LiPd2Sn, (110) film, about 9 Å thick, with Zn for the outermost Sn by AM05 (remark: doubtful) => near-Fermi-level density of states (DOS, window half-width ≈ 0.2 eV) 0.450 states/eV per atom
ReSSe (P-3m1), ultrathin sheet, layer count 2 by optB88-vdW => near-Fermi-level density of states (DOS, window half-width ≈ 0.2 eV) 0.664 states/eV per atom
HfZrTiN3(010) slab (Imm2), d_slab = 6.7 Å by r2SCAN+SOC => near-Fermi-level density of states (DOS, window half-width ≈ 0.2 eV) 0.365 states/eV per atom
AuNiSn(001) slab (I4/mmm), d_slab = 18.8 Å by r2SCAN => near-Fermi-level density of states (DOS, window half-width ≈ 0.2 eV) 0.679 states/eV per atom
IrSi2, (111) film, about 10 Å thick, with Ge for the outermost Si by PBEsol => near-Fermi-level density of states (DOS, window half-width ≈ 0.2 eV) 0.504 states/eV per atom
MnPdGe(10-10) slab (P-62m), d_slab = 4.1 Å by PBEsol => near-Fermi-level density of states (DOS, window half-width ≈ 0.2 eV) 0.599 states/eV per atom, DOS spin polarization near EF -28.94 %, maximum spin magnetic moment on a single atom 3.730 μB
Mg5In(10-10) slab (P-62m), d_slab = 4.8 Å by PBE (remark: doubtful) => near-Fermi-level density of states (DOS, window half-width ≈ 0.2 eV) 0.724 states/eV per atom
Nb2CN(100) slab (Imm2), d_slab = 7.5 Å by PBEsol (remark: doubtful: the average over energy may be far from the value at the Fermi level itself, and can even change the other way) => near-Fermi-level density of states (DOS, window half-width ≈ 0.2 eV) 0.707 states/eV per atom